First-principles data

r2SCAN+rVV10 predicts that Mg2HgSe3 (I-4m2) has a mean atomic volume of 26.9 A^3/atom.
r2SCAN+U gives rhombohedral Ni8TiSn7(BO3)16 (R-3, No. 148) a mean atomic volume of 9.4 A^3/atom.
PBEsol predicts that V5Si4 (P41212) has a mean atomic volume of 12.9 A^3/atom.
r2SCAN+rVV10 predicts that monoclinic lithium chromium oxide (Li4CrO5) (C2/c, No. 15) has a bulk modulus K of 84 GPa.